Relaxed structures from a DFT study of a neutral In atom on Ge's site in clean Ge(111)-2×2 with adatoms

They can include metastable forms and reference structures, such as a clean host or a free molecule. Learned potentials proposed many of the starting structures, and made any amorphous part.

A slab (Ge122H12In), relaxed in r2SCAN+rVV10 with the first 36 atoms held:
135
Lattice="13.8573 0 0 6.9286 12.0007 0 0 0 30" pbc="T T F"
H 4.619 0 6
H 11.548 0 6
H 1.155 2 6
H 8.083 2 6
H 4.619 4 6
H 11.548 4 6
H 8.083 6 6
H 15.012 6 6
H 4.619 8.001 6
H 11.548 8.001 6
H 8.083 10.001 6
H 15.012 10.001 6
Ge 4.619 0 7.54
Ge 11.548 0 7.54
Ge 1.155 2 7.54
Ge 8.083 2 7.54
Ge 4.619 4 7.54
Ge 11.548 4 7.54
Ge 8.083 6 7.54
Ge 15.012 6 7.54
Ge 4.619 8.001 7.54
Ge 11.548 8.001 7.54
Ge 8.083 10.001 7.54
Ge 15.012 10.001 7.54
Ge 0 0 8.357
Ge 6.929 0 8.357
Ge 3.464 2 8.357
Ge 10.393 2 8.357
Ge 6.929 4 8.357
Ge 13.857 4 8.357
Ge 3.464 6 8.357
Ge 10.393 6 8.357
Ge 6.929 8.001 8.357
Ge 13.857 8.001 8.357
Ge 10.393 10.001 8.357
Ge 17.322 10.001 8.357
Ge 13.861 0.01 10.792
Ge 3.459 2 10.792
Ge 10.393 2 10.804
Ge 6.936 4.008 10.792
Ge 13.86 3.991 10.791
Ge 3.465 6 10.803
Ge 10.383 5.998 10.792
Ge 6.931 7.996 10.791
Ge 13.861 8.005 10.792
Ge 10.393 10 10.803
Ge 17.311 10.002 10.792
Ge 13.864 11.994 10.791
Ge 2.309 0.001 11.626
Ge 9.238 0 11.632
Ge 5.778 2.001 11.568
Ge 12.703 2 11.632
Ge 2.308 3.998 11.623
Ge 9.239 3.999 11.635
Ge 5.777 6 11.623
Ge 12.7 5.997 11.568
Ge 9.237 7.998 11.623
Ge 16.166 8.001 11.626
Ge 12.705 10.001 11.623
Ge 19.629 10.004 11.567
Ge 5.786 2 13.995
Ge 12.697 5.989 13.995
Ge 19.626 10.01 13.994
Ge 2.306 0.007 14.081
Ge 12.708 1.999 14.089
Ge 2.306 3.99 14.078
Ge 9.237 4.002 14.093
Ge 5.785 6 14.078
Ge 9.233 7.991 14.078
Ge 16.162 8.007 14.082
Ge 12.713 9.999 14.078
Ge 16.165 11.995 14.089
Ge 4.637 0.028 14.854
Ge 1.154 2 14.941
Ge 8.059 1.999 14.887
Ge 4.634 3.974 14.852
Ge 11.561 4.021 14.887
Ge 8.084 6 14.941
Ge 14.979 5.999 14.854
Ge 4.637 8.028 14.853
Ge 11.563 7.974 14.852
Ge 8.051 9.999 14.853
Ge 15.012 10.001 14.941
Ge 18.487 11.982 14.884
Ge 4.669 0.08 17.304
Ge 8.021 2 17.34
Ge 4.665 3.928 17.302
Ge 11.579 4.054 17.34
Ge 14.918 5.997 17.304
Ge 11.587 7.925 17.302
Ge 18.52 8.083 17.303
Ge 7.99 10.004 17.303
Ge 18.504 11.952 17.336
Ge 15.01 1.999 17.411
Ge 8.087 5.995 17.411
Ge 15.014 10.002 17.411
Ge 17.315 6.011 17.729
Ge 10.387 10.012 17.729
Ge 10.388 2.009 17.92
Ge 13.854 0.009 18.271
Ge 3.456 2.008 18.261
Ge 6.925 4.01 18.273
Ge 13.859 3.998 18.28
Ge 10.386 6.008 18.273
Ge 6.931 7.996 18.268
Ge 13.855 8.012 18.262
Ge 17.315 10.008 18.271
Ge 13.859 11.998 18.28
Ge 3.481 5.982 20.12
Ge 10.401 9.978 20.12
Ge 10.403 1.983 20.308
Ge 6.867 0.125 20.771
Ge 3.644 1.987 20.755
Ge 6.882 3.868 20.761
Ge 13.779 4.118 20.771
Ge 10.532 5.975 20.762
Ge 13.778 7.837 20.756
Ge 6.836 8.162 20.764
Ge 17.46 10.001 20.758
Ge 6.86 11.881 20.758
Ge 2.366 4.098 21.291
Ge 5.666 6.009 21.294
Ge 16.221 7.901 21.286
Ge 9.285 8.099 21.294
Ge 12.59 10.001 21.291
Ge 9.297 11.904 21.286
Ge 9.268 0.064 21.449
Ge 12.632 2.006 21.448
Ge 9.273 3.94 21.446
Ge 5.782 2.02 22.013
Ge 12.682 6.003 22.015
Ge 19.608 10.041 22.014
Ge 17.319 6.007 22.72
Ge 10.389 10.007 22.72
In 10.389 2.007 23.182

A slab (Ge122H12In), relaxed in r2SCAN+rVV10 with the first 36 atoms held:
135
Lattice="13.8573 0 0 6.9286 12.0007 0 0 0 30" pbc="T T F"
H 4.619 0 6
H 11.548 0 6
H 1.155 2 6
H 8.083 2 6
H 4.619 4 6
H 11.548 4 6
H 8.083 6 6
H 15.012 6 6
H 4.619 8.001 6
H 11.548 8.001 6
H 8.083 10.001 6
H 15.012 10.001 6
Ge 4.619 0 7.54
Ge 11.548 0 7.54
Ge 1.155 2 7.54
Ge 8.083 2 7.54
Ge 4.619 4 7.54
Ge 11.548 4 7.54
Ge 8.083 6 7.54
Ge 15.012 6 7.54
Ge 4.619 8.001 7.54
Ge 11.548 8.001 7.54
Ge 8.083 10.001 7.54
Ge 15.012 10.001 7.54
Ge 0 0 8.357
Ge 6.929 0 8.357
Ge 3.464 2 8.357
Ge 10.393 2 8.357
Ge 6.929 4 8.357
Ge 13.857 4 8.357
Ge 3.464 6 8.357
Ge 10.393 6 8.357
Ge 6.929 8.001 8.357
Ge 13.857 8.001 8.357
Ge 10.393 10.001 8.357
Ge 17.322 10.001 8.357
Ge 13.862 0.01 10.792
Ge 3.457 2 10.792
Ge 10.393 2 10.804
Ge 6.937 4.008 10.792
Ge 13.859 3.992 10.789
Ge 3.465 6 10.804
Ge 10.382 5.997 10.792
Ge 6.931 7.997 10.792
Ge 13.861 8.006 10.792
Ge 10.393 10 10.804
Ge 17.31 10.002 10.792
Ge 13.863 11.996 10.789
Ge 2.31 0.001 11.627
Ge 9.237 0 11.63
Ge 5.776 2.001 11.565
Ge 12.703 2.001 11.63
Ge 9.239 3.998 11.636
Ge 16.163 3.997 11.621
Ge 5.779 6 11.624
Ge 12.701 5.998 11.565
Ge 9.236 7.996 11.624
Ge 16.166 8 11.627
Ge 12.707 10.003 11.621
Ge 19.628 10.006 11.566
Ge 5.783 2.001 13.992
Ge 12.697 5.993 13.992
Ge 19.624 10.013 13.993
Ge 2.309 0.007 14.085
Ge 12.708 2.002 14.087
Ge 9.237 4.002 14.096
Ge 16.157 3.988 14.075
Ge 5.788 6 14.08
Ge 9.232 7.987 14.08
Ge 16.162 8.005 14.085
Ge 12.718 10.004 14.075
Ge 16.162 11.997 14.086
Ge 4.628 3.975 14.84
Ge 4.639 8.026 14.845
Ge 11.565 7.98 14.84
Ge 8.051 9.997 14.845
Ge 4.642 0.027 14.857
Ge 1.153 1.997 14.943
Ge 8.055 1.998 14.883
Ge 11.564 4.024 14.883
Ge 14.977 5.994 14.857
Ge 15.016 10.001 14.943
Ge 18.485 11.986 14.876
Ge 8.087 5.995 14.952
Ge 4.674 0.077 17.313
Ge 7.98 2.006 17.337
Ge 4.644 3.933 17.286
Ge 11.594 4.093 17.337
Ge 14.918 5.991 17.313
Ge 11.594 7.945 17.286
Ge 4.669 8.087 17.294
Ge 7.983 10.001 17.294
Ge 18.485 11.985 17.331
Ge 1.153 1.989 17.416
Ge 8.092 5.986 17.428
Ge 15.023 9.996 17.416
Ge 17.316 6.019 17.726
Ge 10.38 10.015 17.726
Ge 10.346 2.081 17.888
Ge 3.458 2.003 18.261
Ge 6.888 4.008 18.275
Ge 13.866 3.983 18.294
Ge 10.406 6.039 18.275
Ge 6.936 7.987 18.257
Ge 13.858 8.008 18.261
Ge 17.329 10.009 18.263
Ge 13.868 11.985 18.294
Ge 20.775 11.999 18.263
Ge 3.454 5.956 20.118
Ge 10.436 9.987 20.118
Ge 10.63 1.589 20.197
Ge 17.526 9.919 20.747
Ge 6.897 11.783 20.747
Ge 6.886 0.127 20.792
Ge 3.622 1.948 20.756
Ge 6.755 3.834 20.754
Ge 13.769 4.101 20.792
Ge 10.624 6.068 20.754
Ge 13.823 7.838 20.756
Ge 6.857 8.125 20.754
In 9.301 3.891 21.33
Ge 2.364 4.067 21.293
Ge 5.644 5.992 21.289
Ge 16.24 7.876 21.288
Ge 9.31 8.109 21.289
Ge 12.617 9.987 21.293
Ge 9.309 11.875 21.288
Ge 12.691 1.895 21.449
Ge 16.264 11.958 21.449
Ge 5.733 1.989 22.03
Ge 12.732 6.031 22.03
Ge 5.784 9.982 22.034
Ge 3.466 5.982 22.721
Ge 10.408 9.99 22.721
Ge 10.459 1.886 22.817

A slab (Ge122H12In, net moment 1 μB), relaxed in r2SCAN+rVV10 with the first 36 atoms held:
135
Lattice="13.8573 0 0 6.9286 12.0007 0 0 0 30" pbc="T T F"
H 4.619 0 6
H 11.548 0 6
H 1.155 2 6
H 8.083 2 6
H 4.619 4 6
H 11.548 4 6
H 8.083 6 6
H 15.012 6 6
H 4.619 8.001 6
H 11.548 8.001 6
H 8.083 10.001 6
H 15.012 10.001 6
Ge 4.619 0 7.54
Ge 11.548 0 7.54
Ge 1.155 2 7.54
Ge 8.083 2 7.54
Ge 4.619 4 7.54
Ge 11.548 4 7.54
Ge 8.083 6 7.54
Ge 15.012 6 7.54
Ge 4.619 8.001 7.54
Ge 11.548 8.001 7.54
Ge 8.083 10.001 7.54
Ge 15.012 10.001 7.54
Ge 0 0 8.357
Ge 6.929 0 8.357
Ge 3.464 2 8.357
Ge 10.393 2 8.357
Ge 6.929 4 8.357
Ge 13.857 4 8.357
Ge 3.464 6 8.357
Ge 10.393 6 8.357
Ge 6.929 8.001 8.357
Ge 13.857 8.001 8.357
Ge 10.393 10.001 8.357
Ge 17.322 10.001 8.357
Ge 0.006 0.009 10.792
Ge 3.456 2.001 10.792
Ge 10.391 2.001 10.804
Ge 6.932 4.008 10.792
Ge 13.863 3.993 10.792
Ge 3.465 6 10.804
Ge 10.382 6 10.792
Ge 6.932 7.992 10.792
Ge 13.861 8.011 10.792
Ge 10.393 10.002 10.804
Ge 17.311 10.003 10.792
Ge 13.861 11.995 10.792
Ge 2.311 0.002 11.629
Ge 9.235 0 11.629
Ge 5.774 2 11.566
Ge 12.704 2 11.624
Ge 2.311 3.998 11.629
Ge 9.236 4 11.629
Ge 5.775 5.998 11.629
Ge 12.702 6 11.559
Ge 9.237 7.999 11.624
Ge 16.166 8.001 11.623
Ge 5.774 10.001 11.559
Ge 12.704 10.003 11.629
Ge 5.774 2 13.994
Ge 12.702 6 13.983
Ge 5.774 10.001 13.983
Ge 2.308 0.011 14.087
Ge 12.709 2 14.079
Ge 2.308 3.99 14.087
Ge 9.23 4.007 14.087
Ge 5.784 5.997 14.087
Ge 9.235 7.995 14.079
Ge 16.164 8.006 14.078
Ge 12.712 10.005 14.088
Ge 16.158 11.994 14.088
Ge 11.562 4.027 14.85
Ge 14.981 5.998 14.849
Ge 4.636 8.026 14.849
Ge 11.565 7.974 14.85
Ge 8.053 10.002 14.85
Ge 18.491 11.973 14.85
Ge 4.637 0.03 14.872
Ge 8.049 1.999 14.872
Ge 15.007 2 14.941
Ge 4.637 3.969 14.871
Ge 8.086 6.004 14.941
Ge 15.015 9.995 14.941
Ge 4.663 0.078 17.333
Ge 7.994 2.001 17.333
Ge 4.664 3.922 17.332
Ge 11.587 4.079 17.301
Ge 14.924 5.998 17.3
Ge 11.595 7.925 17.301
Ge 4.665 8.075 17.3
Ge 7.995 10.006 17.301
Ge 18.518 11.922 17.301
Ge 15.003 2.002 17.414
Ge 8.087 6.009 17.414
Ge 15.016 9.994 17.414
Ge 10.396 1.998 17.732
Ge 3.464 6 17.731
Ge 10.393 9.997 17.732
Ge 13.854 0.003 18.263
Ge 3.444 2 18.285
Ge 6.939 4.018 18.285
Ge 13.853 3.999 18.262
Ge 10.392 6.005 18.263
Ge 6.932 8.003 18.262
Ge 13.861 7.998 18.263
Ge 17.321 9.996 18.263
Ge 13.868 11.983 18.285
Ge 10.401 2.016 20.126
Ge 17.303 6.033 20.125
Ge 10.376 10.002 20.126
Ge 3.451 2.01 20.79
Ge 6.927 4.016 20.79
Ge 13.723 4.166 20.759
Ge 10.595 6.044 20.761
Ge 13.777 7.813 20.76
Ge 6.853 8.199 20.759
Ge 17.524 9.976 20.759
Ge 20.647 11.848 20.76
Ge 13.861 11.995 20.791
Ge 9.357 0.063 21.275
Ge 12.599 2.006 21.306
Ge 9.352 3.955 21.279
Ge 16.153 4.139 21.274
Ge 5.661 6.082 21.274
Ge 16.21 7.926 21.312
Ge 9.285 8.093 21.306
Ge 12.589 9.929 21.275
Ge 9.221 11.88 21.278
In 5.772 2.003 21.971
Ge 12.701 6.003 22.04
Ge 19.629 10.003 22.04
Ge 10.407 2.005 22.725
Ge 17.31 6.019 22.724
Ge 10.381 9.991 22.725

A slab (Ge122H12In), relaxed in r2SCAN+rVV10 with the first 36 atoms held:
135
Lattice="13.8573 0 0 6.9286 12.0007 0 0 0 30" pbc="T T F"
H 4.619 0 6
H 11.548 0 6
H 1.155 2 6
H 8.083 2 6
H 4.619 4 6
H 11.548 4 6
H 8.083 6 6
H 15.012 6 6
H 4.619 8.001 6
H 11.548 8.001 6
H 8.083 10.001 6
H 15.012 10.001 6
Ge 4.619 0 7.54
Ge 11.548 0 7.54
Ge 1.155 2 7.54
Ge 8.083 2 7.54
Ge 4.619 4 7.54
Ge 11.548 4 7.54
Ge 8.083 6 7.54
Ge 15.012 6 7.54
Ge 4.619 8.001 7.54
Ge 11.548 8.001 7.54
Ge 8.083 10.001 7.54
Ge 15.012 10.001 7.54
Ge 0 0 8.357
Ge 6.929 0 8.357
Ge 3.464 2 8.357
Ge 10.393 2 8.357
Ge 6.929 4 8.357
Ge 13.857 4 8.357
Ge 3.464 6 8.357
Ge 10.393 6 8.357
Ge 6.929 8.001 8.357
Ge 13.857 8.001 8.357
Ge 10.393 10.001 8.357
Ge 17.322 10.001 8.357
Ge 0.005 0.009 10.792
Ge 3.449 2 10.789
Ge 10.393 2 10.806
Ge 6.934 4.008 10.792
Ge 13.862 3.993 10.792
Ge 3.464 6.001 10.806
Ge 10.383 5.999 10.792
Ge 6.935 7.989 10.789
Ge 13.864 8.014 10.789
Ge 10.393 10.001 10.806
Ge 17.311 10 10.792
Ge 13.861 11.993 10.792
Ge 2.309 0.001 11.632
Ge 5.767 2 11.553
Ge 12.705 2.001 11.63
Ge 2.308 3.999 11.631
Ge 9.238 4 11.634
Ge 5.776 5.999 11.629
Ge 12.706 6.006 11.553
Ge 9.238 7.998 11.629
Ge 16.166 8.001 11.632
Ge 5.777 9.996 11.552
Ge 12.704 10.001 11.631
Ge 16.165 11.999 11.63
Ge 5.761 2 13.974
Ge 12.709 6.011 13.973
Ge 5.78 9.99 13.973
Ge 2.305 0.008 14.092
Ge 12.711 2 14.088
Ge 2.305 3.992 14.09
Ge 9.236 4.003 14.094
Ge 5.784 5.999 14.087
Ge 9.234 7.991 14.087
Ge 16.162 8.009 14.092
Ge 12.712 10 14.09
Ge 16.162 11.994 14.088
Ge 8.03 1.997 14.85
Ge 11.577 4.045 14.849
Ge 18.501 11.958 14.846
Ge 4.637 0.028 14.864
Ge 4.635 3.973 14.861
Ge 8.085 5.998 14.948
Ge 14.979 5.999 14.864
Ge 4.637 8.027 14.859
Ge 11.563 7.972 14.861
Ge 8.051 9.999 14.859
Ge 15.01 2 14.952
Ge 15.013 10.002 14.952
Ge 4.675 0.079 17.321
Ge 7.979 1.995 17.3
Ge 4.67 3.929 17.318
Ge 11.604 4.088 17.3
Ge 14.915 5.991 17.32
Ge 11.584 7.921 17.318
Ge 18.516 8.086 17.314
Ge 7.99 10.008 17.313
Ge 18.523 11.92 17.294
Ge 15.011 2.001 17.429
Ge 8.086 5.996 17.424
Ge 15.011 10.002 17.429
Ge 10.385 2.013 17.608
Ge 17.315 6.008 17.734
Ge 10.39 10.009 17.735
Ge 13.852 0.013 18.287
Ge 3.461 2.004 18.273
Ge 6.938 4.007 18.289
Ge 13.857 3.988 18.311
Ge 10.383 5.995 18.289
Ge 6.931 7.997 18.271
Ge 13.855 8.006 18.272
Ge 17.313 10.012 18.287
Ge 13.868 11.995 18.311
In 10.409 1.97 20.093
Ge 3.486 5.987 20.129
Ge 10.394 9.975 20.129
Ge 6.828 0.121 20.829
Ge 3.64 1.987 20.769
Ge 6.879 3.853 20.799
Ge 13.803 4.147 20.828
Ge 10.545 5.97 20.799
Ge 13.781 7.842 20.769
Ge 6.838 8.158 20.769
Ge 17.47 9.998 20.794
Ge 6.857 11.871 20.794
Ge 2.389 4.102 21.314
Ge 5.669 6.013 21.304
Ge 16.225 7.896 21.298
Ge 9.279 8.098 21.305
Ge 12.574 9.984 21.314
Ge 9.3 11.898 21.299
Ge 9.228 0.031 21.417
Ge 12.681 2.024 21.415
Ge 9.252 3.976 21.493
Ge 5.762 2.019 22.053
Ge 12.692 6.021 22.053
Ge 19.618 10.024 22.051
Ge 3.477 6.008 22.731
Ge 10.38 9.993 22.732
Ge 10.398 1.991 22.823

A slab (Ge122H12In, net moment 1 μB), relaxed in r2SCAN+rVV10 with the first 36 atoms held:
135
Lattice="13.8573 0 0 6.9286 12.0007 0 0 0 30" pbc="T T F"
H 4.619 0 6
H 11.548 0 6
H 1.155 2 6
H 8.083 2 6
H 4.619 4 6
H 11.548 4 6
H 8.083 6 6
H 15.012 6 6
H 4.619 8.001 6
H 11.548 8.001 6
H 8.083 10.001 6
H 15.012 10.001 6
Ge 4.619 0 7.54
Ge 11.548 0 7.54
Ge 1.155 2 7.54
Ge 8.083 2 7.54
Ge 4.619 4 7.54
Ge 11.548 4 7.54
Ge 8.083 6 7.54
Ge 15.012 6 7.54
Ge 4.619 8.001 7.54
Ge 11.548 8.001 7.54
Ge 8.083 10.001 7.54
Ge 15.012 10.001 7.54
Ge 0 0 8.357
Ge 6.929 0 8.357
Ge 3.464 2 8.357
Ge 10.393 2 8.357
Ge 6.929 4 8.357
Ge 13.857 4 8.357
Ge 3.464 6 8.357
Ge 10.393 6 8.357
Ge 6.929 8.001 8.357
Ge 13.857 8.001 8.357
Ge 10.393 10.001 8.357
Ge 17.322 10.001 8.357
Ge 13.861 0.009 10.792
Ge 3.456 2 10.792
Ge 10.391 2.002 10.804
Ge 6.933 4.009 10.793
Ge 13.861 3.993 10.79
Ge 3.466 6 10.804
Ge 10.384 6 10.791
Ge 6.932 7.993 10.791
Ge 13.862 8.009 10.792
Ge 10.393 10.001 10.803
Ge 17.312 10.001 10.79
Ge 13.86 11.994 10.792
Ge 2.309 0.001 11.627
Ge 5.774 2.001 11.567
Ge 12.703 2.001 11.626
Ge 2.308 3.998 11.624
Ge 9.237 4.002 11.631
Ge 5.777 6 11.632
Ge 12.703 6 11.563
Ge 9.237 7.998 11.622
Ge 16.168 8 11.625
Ge 5.773 10.001 11.562
Ge 12.704 10.001 11.627
Ge 16.166 11.999 11.623
Ge 5.776 2.005 13.996
Ge 12.705 5.999 13.989
Ge 19.629 10.001 13.989
Ge 2.304 0.007 14.084
Ge 12.707 2.002 14.083
Ge 2.304 3.992 14.079
Ge 9.232 4.012 14.09
Ge 5.787 6.001 14.091
Ge 9.233 7.991 14.076
Ge 16.166 8.005 14.081
Ge 12.711 9.999 14.084
Ge 16.163 11.992 14.078
Ge 4.636 0.028 14.855
Ge 8.059 1.996 14.859
Ge 15.01 2 14.935
Ge 4.629 3.976 14.861
Ge 11.563 4.028 14.861
Ge 14.984 5.998 14.857
Ge 4.637 8.027 14.861
Ge 11.56 7.97 14.85
Ge 8.052 9.995 14.85
Ge 15.015 9.998 14.933
Ge 18.49 11.975 14.856
Ge 8.087 6.005 14.955
Ge 4.658 0.071 17.312
Ge 7.998 2.021 17.314
Ge 4.678 3.937 17.316
Ge 11.591 4.079 17.316
Ge 14.933 6 17.31
Ge 11.58 7.915 17.302
Ge 4.665 8.078 17.316
Ge 7.992 9.986 17.303
Ge 18.514 11.931 17.31
Ge 15.003 2 17.406
Ge 8.077 5.99 17.433
Ge 15.015 9.993 17.404
Ge 10.389 9.993 17.73
Ge 10.396 2.005 17.763
Ge 3.469 6.005 17.764
Ge 3.454 2.007 18.241
Ge 13.849 8.003 18.246
Ge 6.934 11.995 18.246
Ge 13.869 11.995 18.236
Ge 6.926 3.995 18.303
Ge 13.863 3.998 18.266
Ge 10.386 5.995 18.291
Ge 6.929 7.991 18.29
Ge 17.317 10.003 18.266
Ge 10.361 9.97 20.125
Ge 10.425 2.043 20.164
Ge 17.319 6.06 20.164
Ge 6.87 0.043 20.743
Ge 3.522 1.977 20.749
Ge 13.764 7.859 20.736
Ge 20.696 11.855 20.736
Ge 13.782 4.153 20.768
Ge 10.62 6.008 20.795
Ge 6.813 8.2 20.795
Ge 17.488 10.019 20.767
In 6.923 4.003 21.009
Ge 9.327 0.117 21.293
Ge 12.664 1.985 21.273
Ge 16.217 4.14 21.296
Ge 16.163 7.969 21.278
Ge 9.272 8.066 21.316
Ge 12.566 9.952 21.278
Ge 9.252 11.866 21.284
Ge 9.475 3.905 21.48
Ge 5.56 6.16 21.475
Ge 5.694 1.865 21.828
Ge 12.756 6.026 22.031
Ge 19.623 10.059 22.031
Ge 10.381 9.986 22.726
Ge 10.562 1.95 22.766
Ge 17.187 6.128 22.768

A slab (Ge122H12In), relaxed in r2SCAN+rVV10 with the first 36 atoms held:
135
Lattice="13.8573 0 0 6.9286 12.0007 0 0 0 30" pbc="T T F"
H 4.619 0 6
H 11.548 0 6
H 1.155 2 6
H 8.083 2 6
H 4.619 4 6
H 11.548 4 6
H 8.083 6 6
H 15.012 6 6
H 4.619 8.001 6
H 11.548 8.001 6
H 8.083 10.001 6
H 15.012 10.001 6
Ge 4.619 0 7.54
Ge 11.548 0 7.54
Ge 1.155 2 7.54
Ge 8.083 2 7.54
Ge 4.619 4 7.54
Ge 11.548 4 7.54
Ge 8.083 6 7.54
Ge 15.012 6 7.54
Ge 4.619 8.001 7.54
Ge 11.548 8.001 7.54
Ge 8.083 10.001 7.54
Ge 15.012 10.001 7.54
Ge 0 0 8.357
Ge 6.929 0 8.357
Ge 3.464 2 8.357
Ge 10.393 2 8.357
Ge 6.929 4 8.357
Ge 13.857 4 8.357
Ge 3.464 6 8.357
Ge 10.393 6 8.357
Ge 6.929 8.001 8.357
Ge 13.857 8.001 8.357
Ge 10.393 10.001 8.357
Ge 17.322 10.001 8.357
Ge 13.86 0.01 10.792
Ge 3.446 1.999 10.787
Ge 10.393 2 10.807
Ge 6.937 4.006 10.793
Ge 13.86 3.991 10.792
Ge 3.465 6 10.806
Ge 10.384 5.996 10.793
Ge 6.937 7.985 10.787
Ge 13.867 8.016 10.787
Ge 10.393 10 10.806
Ge 17.312 10.003 10.792
Ge 13.864 11.994 10.792
Ge 5.763 2 11.548
Ge 12.708 6.01 11.548
Ge 5.778 9.993 11.548
Ge 2.306 -0.001 11.632
Ge 9.238 0.001 11.641
Ge 12.701 2 11.641
Ge 9.24 3.998 11.646
Ge 16.163 3.999 11.63
Ge 5.777 5.997 11.629
Ge 9.239 7.997 11.629
Ge 16.169 8.003 11.632
Ge 12.705 10.003 11.63
Ge 5.759 2 13.965
Ge 12.71 6.013 13.965
Ge 5.78 9.989 13.965
Ge 2.303 0.006 14.09
Ge 9.236 -0.001 14.102
Ge 12.704 2.002 14.102
Ge 9.24 3.998 14.11
Ge 16.161 3.993 14.088
Ge 5.785 5.997 14.087
Ge 9.235 7.989 14.087
Ge 16.165 8.009 14.09
Ge 12.712 10.002 14.088
Ge 4.633 0.031 14.863
Ge 8.013 1.999 14.874
Ge 4.633 3.973 14.863
Ge 11.584 4.061 14.874
Ge 14.978 6.004 14.863
Ge 4.64 8.029 14.863
Ge 11.565 7.975 14.863
Ge 8.048 9.997 14.863
Ge 18.506 11.95 14.871
Ge 15.009 2.001 14.952
Ge 8.085 5.998 14.953
Ge 15.013 10.004 14.952
Ge 4.636 0.067 17.318
Ge 7.868 1.99 17.315
Ge 4.649 3.93 17.317
Ge 11.664 4.182 17.315
Ge 14.945 6.019 17.318
Ge 11.593 7.94 17.317
Ge 4.674 8.062 17.317
Ge 8.003 9.984 17.317
Ge 18.585 11.813 17.309
Ge 15.002 2.003 17.425
Ge 8.091 5.987 17.426
Ge 15.014 10.01 17.425
In 10.385 2.013 17.645
Ge 17.323 6.011 17.74
Ge 10.383 10.005 17.74
Ge 3.448 2.008 18.276
Ge 6.895 4.018 18.289
Ge 13.892 4.033 18.291
Ge 10.394 6.038 18.289
Ge 6.934 7.991 18.286
Ge 13.859 8.018 18.276
Ge 17.32 9.974 18.288
Ge 6.952 11.989 18.288
Ge 13.811 11.987 18.291
Ge 3.471 5.996 20.135
Ge 10.393 9.992 20.135
Ge 10.403 1.984 20.235
Ge 6.847 0.147 20.791
Ge 3.633 1.994 20.772
Ge 6.863 3.85 20.785
Ge 13.771 4.144 20.79
Ge 10.556 5.982 20.785
Ge 13.778 7.852 20.772
Ge 6.843 8.149 20.782
Ge 17.484 10.002 20.784
Ge 20.704 11.861 20.784
Ge 16.22 4.097 21.31
Ge 5.667 6.001 21.312
Ge 16.222 7.906 21.311
Ge 9.291 8.093 21.312
Ge 12.592 10.003 21.31
Ge 9.292 11.905 21.311
Ge 9.292 0.104 21.368
Ge 12.586 2.005 21.369
Ge 9.301 3.891 21.375
Ge 5.764 2.012 22.047
Ge 12.697 6.015 22.047
Ge 19.624 10.013 22.048
Ge 17.321 6.001 22.739
Ge 10.392 10.002 22.74
Ge 10.392 2.002 22.883
